First-principles data

* elementary step cyclo[C(C(C)(CH))CHCHC(CH₂)CHCH]* + O* -> cyclo[C(C(C)₂)CHCHC(CH₂)CHCH]* + OH* on the Ru(0001) surface: rev-vdW-DF2 (remark: this method missed its lab check) activation barrier from the separately adsorbed reactants 1.57 eV
* surface reaction MoO₂I₂* + Al* ⟶ MoO₂I* + AlI* on the Mo(321) slab: optB88-vdW//rev-vdW-DF2 (remark: the same calculation in rev-vdW-DF2 missed its lab check) activation barrier from the separately adsorbed reactants 0.37 eV